an extra Rh atom in amorphous SiO2 with one OH group to six Si, charge 0, mean over cells' lowest sites; r2SCAN (remark: this method missed its lab check; the glass is a bond-switching model); dNN of Rh: 1.53 Å
an extra Rh atom in amorphous Si4O5N2, charge 0, mean over cells' lowest sites; r2SCAN (remark: this method missed its lab check; a learned potential made the glass); dNN of Rh: 2.03 Å